Computed values

compound; space group; system; functional; remark; result
pristine Mo(110); -; tetraisopropoxohafnium adsorbed, 1.54 nm² surface unit cell, gas-phase pressure of 10 Pa; transition-state theory on rev-vdW-DF2//r2SCAN+rVV10; this method missed its lab check on desorption; log10(equilibrium coverage) of the molecularly adsorbed species at 250 °C, as a fraction of sites and with reactions neglected 0.0
reaction Cu(hfac)(vtms)* → Cu(hfac)* + vtms* on Al-terminated θ-CuAl2(001); -; hfac: hexafluoroacetylacetonate, vtms: vinyltrimethylsilane, SiC5H12; harmonic transition-state theory on RPBE//rev-vdW-DF2; "it probably has a faster way to split; only an estimate, as no saddle converged"; "log10 kf(200 °C) in s⁻¹ 4.0; log10 kf(300 °C) in s⁻¹ 5.8; log10 kf(400 °C) in s⁻¹ 7.0; lg(k_rev/s⁻¹) at 300 °C, site-normalised, unit coverages -1.5; log10 of the reaction probability per gas-surface collision at 300 °C -3.0"
amorphous mixed oxide of indium, gallium and zinc in the atomic proportions 2:1:3; -; "O atom (bonded to 3 In and 1 Zn; 3.75 Å from the defect) at an O vacancy holding two H (charge +2; as one H on metal and a hydroxyl; the missing O was bonded to 1 In and 2 Zn; nearest metals Zn at 1.9 Å, In at 2.2 Å, Zn at 2.4 Å, In at 3.1 Å and Zn at 3.6 Å)"; HSE06 on r2SCAN geometries; "such values missed their lab check; a learned potential made the glass"; ¹⁷O quadrupolar coupling constant C_Q -2.13 MHz
monoclinic Ga₂O₃; -; C substitutional on O, charge +4, at a 4-fold site of Ga and a 3-fold site of O, C1 symmetry, local vibrational mode: the highest of 3 found about its light atoms; r2SCAN; "its lab check passed, but had no case like this; further local modes may be missing"; "harmonic vibrational frequency 1460 1/cm; harmonic vibrational frequency (80-site supercell, single k-point) 1400 1/cm; harmonic frequency with ¹³C substituted for ¹²C at the defect C atom 1418 1/cm; harmonic wavenumber after ¹⁶O → ¹⁸O isotopic substitution of one oxygen atom 1.28 Å from the defect's carbon 1447 1/cm"
T-phase (P4mm) BaTiO₃ (001) layer between two grounded V (001) contacts; -; 17 cation planes thick, ending in BaO, bcc V strained to fit the film, abrupt single-domain model, polarity named as it started; HSE06 band edges on the r2SCAN+rVV10 line-up; "this method missed its lab check; the electrode is strained by up to 5.9%; the film lost most of its polarization as it relaxed; carriers spilled into the film in r2SCAN+rVV10, so barriers and fields reflect a pinned band edge, not the interface; rough, as the potential in the film isn't linear"; "electron SBH at the interface on the tail side of the polarization vector -0.04 eV; n-type Schottky barrier with polarisation pointing towards the interface -0.06 eV; hole injection barrier at the electrode from which the polarization points away 3.30 eV; hole SBH at the interface on the head side of the polarization vector 3.32 eV"
O2 adsorbed on bare Pt(111); -; coverage 0.94 per nm², intact; r2SCAN+rVV10; the program warned about an electronic state; "net charge of the adsorbed species by Bader partitioning -0.69 e; ΔΦ_ads 0.13 eV; modulus of the adsorbate's Hirshfeld-projected spin magnetic moment 0.00 Bohr magnetons"
Bi solute atom at the [1-10]-axis Σ11 symmetric tilt CSL boundary on the (113) plane of fcc Cu; -; lowest-energy site, one solute atom per 0.85 nm²; r2SCAN; -; "shortest Bi-Cu distance from the solute 2.66 Å; Bader charge of solute Bi 0.14 e; volume of the Voronoi polyhedron around the Bi solute 14.2 Å3"
a-InGaZnO₄; -; "O atom (of a hydroxyl; neighbours Zn at 2.03 Å (which has 4 O), In at 2.19 Å (5 O), Zn at 2.42 Å (5 O); H at 0.977 Å; 0.98 Å from the defect) at interstitial H (charge +1; as a hydroxyl; nearest metals Ga at 2.3 Å, Zn at 2.5 Å, Zn at 2.5 Å, In at 2.6 Å and Zn at 2.7 Å)"; LAK on r2SCAN geometries; "such values missed their lab check; a learned potential made the glass"; "¹⁷O quadrupolar coupling constant C_Q -5.85 MHz; electric field gradient asymmetry parameter 0.71"
GaAu; No. 62; r²SCAN meta-GGA geometry, axes labelled c, a, b from longest to shortest; r2SCAN + spin-orbit coupling + Boltzmann transport with a constant mean free path; "the same calculation in r2SCAN missed its lab check; so anisotropic that a polycrystal's value can lie far from the mean"; "normal Hall coefficient at 295 K (low field along a, negative for n-type conduction) 0.626 ×10⁻¹⁰ m³/C; ordinary Hall coefficient for B ∥ b and ωcτ ≪ 1 at 295 K (RH < 0 for electrons) -1.35 ×10⁻¹⁰ m³/C; initial slope dρ_H/dB of the ordinary Hall resistivity at 295 K for B ∥ c (negative if electron-like) -0.327 ×10⁻¹⁰ m³/C; orientationally averaged weak-field ordinary Hall coefficient at 295 K -0.352 ×10⁻¹⁰ m³/C"
clean, flat Si-terminated C49-HfSi₂(010) surface; -; as-cut spacing of 2.10 Å from the top layer to the (Hf) layer below, primitive surface cell; r2SCAN; -; percentage change in the first interlayer spacing on relaxation 5.2 %
Zr(NEtMe)4 adsorbed on fluorinated monoclinic ZrO2(-111), with 18.0 F per nm²; -; 0.75 intact molecules per nm²; HSE06-D3//r2SCAN+rVV10; "not checked against measurements; the surface is metastable, as it has a lower form; a bond of the surface opens"; adsorption energy, defined as E(adsorbate/surface) − E(surface) − E(free adsorbate) -2.36 eV
Sc-doped wurtzite AlN (16.7% of cations replaced), dopants in full columns along [0001]; -; supercell of Al₄₀Sc₈N₄₈, σij = 0 for all components; LDA; -; "cell length a 3.163 Å; cell length c 4.948 Å"
vacuum-separated HfO₂ (010) slab containing 6 cation layers and constructed from the monoclinic structure (space group P21/c); -; 3 H₂O(ads) per side per cell, cell area 26 Å²; r2SCAN+rVV10; not checked against measurements; relative energy ΔE taking the bulk m-phase (P21/c) and isolated H₂O at 0 K as zero -169.3 meV per cation
ZrBr₂; No. 148; -; RPBE//rev-vdW-DF2; "not checked against measurements; has imaginary modes; open d shells are described poorly without a U"; "ΔfG at T = 200 °C, harmonic, referenced to Zr(s) + Br₂(g) at p(Br₂) = 1 bar -0.923 eV atom⁻¹; ΔfG at T = 300 °C, harmonic, referenced to Zr(s) + Br₂(g) at p(Br₂) = 1 bar -0.870 eV atom⁻¹; ΔfG at T = 400 °C, harmonic, referenced to Zr(s) + Br₂(g) at p(Br₂) = 1 bar -0.818 eV atom⁻¹"
gas-phase Ir(PF₃)⁺ production via e⁻ + Ir(PF₃)₂ → Ir(PF₃)⁺ + PF₃ + 2e⁻; -; -; r2SCAN-D4//ωB97X-D3(BJ); "not checked against measurements; includes a large, rough spin-orbit shift"; thermodynamic threshold energy at 0 K 10.08 eV
superlattice built from repeated rutile TiO₂/ZrO₂ (101) bilayers; -; 1 and 1 cation planes in turn, stress-free, space group Pc, the ideal rutile cell's axes, single domain at 0 K and fixed strain; LDA; "the same calculation in r2SCAN+rVV10 missed its lab check; the cell is polar, so this may be a frozen ferroelectric's response; undoped rutile TiO2 comes out much too soft"; "out-of-plane εr between E = ±1 MV/cm 62.5; polarization induced by 1 MV/cm (normal to the layers, in the stiffer sense) 5.44 μC/cm²; energy density stored at 1 MV/cm (normal to the layers, in the stiffer sense) 2.68 J/cm³; polarization induced by 1 MV/cm (normal to the layers, in the softer sense) 5.45 μC/cm²; energy density stored at 1 MV/cm (normal to the layers, in the softer sense) 2.69 J/cm³"
reaction Ir(acac)2* → Ir(acac)* + acac* on Si-terminated IrSi(011) (axes b < a < c); -; acac: acetylacetonate; rev-vdW-DF2; -; "Ir–O distance in the transition state, breaking bond 3.24 Å; absolute value of the transition-state imaginary frequency, frozen slab 31 1/cm; q_Bader(ads) at the TS -2.13 e; ZPE(TS) − ZPE(reactant state) -0.01 eV"
bare bixbyite-type In₂O₃(111); -; ligand transfer O* + NbCl5 → O-NbCl4* + Cl*, which hands Cl to a top In atom (originally bonded to 5 O), A = 1.78 nm² per surface cell; ωB97M-V//r2SCAN+rVV10; "not checked against measurements; a higher saddle may lie on the way"; "reaction barrier with respect to the adsorbed reactant 1.02 eV; relative energy of the transition state, with the separated reactants as zero -2.06 eV"
otherwise H-covered 4H-SiC(0001); -; reaction B(CH3)3(g) → B(CH3)2* + CH3* (dissociative adsorption) at two neighbouring top atoms (bare Si and bare Si), lateral cell area of 0.98 nm²; r2SCAN+rVV10; "this method missed its lab check on barriers; a spin crossing wasn't calculated"; "activation energy with respect to the adsorbed reactant 0.10 eV; Ea,rev 1.98 eV; overall activation energy, largest rise from any state to a later one 0.10 eV"
ZrCl₄ adsorbate on a hydroxylated Y₂O₃(111) surface (bixbyite structure) with a bridging OH coverage of 3.1 per nm²; -; 0.52 intact molecules per nm²; r2SCAN+rVV10; "at best metastable, as a reacted form is lower in r2SCAN+rVV10; a bond of the surface opens"; "shortest bond length between an Cl atom of the adsorbate and an Y atom of the surface 2.91 Å; shortest bond length between an Zr atom of the adsorbate and an O atom of the surface 2.02 Å; closest H···Cl hydrogen-bonding contact, surface O-H as donor 2.39 Å; largest change in Zr-Cl bond length on adsorption 0.288 Å"
acac adsorbed on Co/Si-terminated CoSi(100); -; acac: acetylacetonate; rev-vdW-DF2; -; "closest O(ads)–Si(surf) contact 1.71 Å; closest C(ads)–Co(surf) contact 2.10 Å; maximum C-C bond length within the adsorbate 1.51 Å; maximum C-O bond length within the adsorbate 1.41 Å"
the reaction RhCl3* + BH2* → RhCl2* + BH2Cl* on Rh(111); -; -; RPBE//rev-vdW-DF2; -; activation barrier from reactants adsorbed at infinite separation 0.57 eV
2H-AlN; -; B substitutional on Al next to an Al vacancy, charge 0, spin 3/2, about C1 symmetry, nucleus: B with 4 N at 1.59 to 1.67 Å, part of the defect, 1.59 Å from the atom with the most spin; HSE06; in a test radical the isotropic part was over 25% off the all-electron value; "A(¹¹B) principal value (smallest in magnitude) -5.88 MHz; intermediate-magnitude principal value of the ¹¹B hyperfine tensor -8.22 MHz; largest-magnitude principal value of the ¹¹B hyperfine tensor -8.89 MHz; core polarisation term of the ¹¹B isotropic HFCC 0.67 MHz"
α-Al2O3; R-3c; As on Al's site, charge -2, As relaxed off the site, no free-carrier scattering, 1e20 defects/cm³, averaged over directions; HSE06 (partly with r2SCAN force constants) + T-matrix and Boltzmann transport; "the same calculation in r2SCAN missed its lab check on dopants that give free carriers; the defect's scattering is probably a little low"; "κph at room temperature for a 20 nm phonon-boundary scattering length 9.37 W m⁻¹ K⁻¹; κph at room temperature for a 100 nm phonon-boundary scattering length 13.8 W m⁻¹ K⁻¹; κph at room temperature for a 1000 nm phonon-boundary scattering length 19.7 W m⁻¹ K⁻¹"
methylated amorphous SiO2 (a model of SiOCH), with 2.8 Si-CH3 and 1.4 OH per nm²; -; "reaction O-H* + Hf(NMe2)4 → O-Hf(NMe2)3* + HNMe2 (Hf(NMe2)4 = tetrakis(dimethylamido)hafnium) at a full inhibitor layer of acetic acid (bound by AcOH + OH* → C2H3O2* + H2O; 0.7 per nm²), 1.45 nm² cell, gas at 10 Pa"; transition-state theory on rev-vdW-DF2//r2SCAN+rVV10; "not checked against measurements; from a constrained structure, not a true saddle; one patch of a glass that a learned potential made; the slab may have a lower form; the top may be a constrained point on the way into the layer; with estimated vibrations"; "log10 of the net rate per site in s⁻¹ at 150 °C, for this reaction in the absence of competing ones -4.4; log10 of the net rate per site in s⁻¹ at 250 °C, for this reaction in the absence of competing ones -4.6; log10 of the net rate per site in s⁻¹ at 350 °C, for this reaction in the absence of competing ones -4.7"
an adlayer of atomic Sc on Al/Sc-terminated Al3Sc(111); -; 1.16 nm² cell; optB88-vdW//rev-vdW-DF2; "not checked against measurements; lies above a mixture of thinner and denser layers in rev-vdW-DF2"; mean formation energy per adsorbate under Sc-rich conditions (μ_Sc of the bulk solid) at 6.9 nm⁻² 0.14 eV
beta-Si₃N₄; -; C substitutional on Si next to a Hf substitutional on Si, charge -1, C1 but nearly Cs symmetry, local vibrational mode: the only one, mainly a stretch of N-C; PBEsol at r2SCAN's lattice; -; harmonic vibrational frequency 1279 1/cm
Sb in place of one Si atom 3.1 Å below the Ni-terminated δ-Ni2Si(100) surface; -; axes b < a < c; BEEF-vdW on rescaled rev-vdW-DF2 geometries; the same calculation in rev-vdW-DF2 missed its lab check on pure metals; seg. energy (ref. like site at depth 3.5 Å, negative favors this site) 0.00 eV
initially bare anatase TiO2(101), after replacing 2.6 O per nm² by S; -; 1.16 nm² cell; r2SCAN+rVV10; -; "Q_Bader (mean) of added S bound to 2 Ti -0.84 e; d_S-Ti (avg.), added S bound to 2 Ti 2.306 Å"
bare diamond(100), with symmetric dimers (2×1); -; removal of one surface atom as C(g), A = 1.01 nm² per surface cell; rev-vdW-DF2//r2SCAN+rVV10; "not checked against measurements; an upper bound; its electronic state is in doubt; r2SCAN+rVV10's magnetism here may be an artefact"; energy required for removal at the least strongly held site found, any ligands being taken from the surface 10.45 eV
bare Ru(0001); -; "reaction HfCl4 → HfCl3* + Cl* at a full inhibitor layer of pyridine (bound by pyridine → pyridine*; 2.5 per nm²), 1.57 nm² cell"; r2SCAN+rVV10; the inhibitors move aside, over an unknown barrier; "QTAIM charge of the reacting Hf atom at the transition state 2.29 e; QTAIM charge of the reacting Cl atom at the transition state -0.61 e"
diamond cubic Si; Fd-3m; In on Si's site next to a vacancy of Si, charge -2, spin 1/2, about C2h symmetry, nucleus: Si with 3 Si at 2.34 to 2.39 Å and 1 In at 2.83 Å, with the most spin, mean of 4 alike; HSE06; the isotropic part lacks core polarization; "²⁹Si Fermi contact term -171 MHz; ²⁹Si dipolar hyperfine coupling T (A∥ = a_iso + 2T) -17.7 MHz"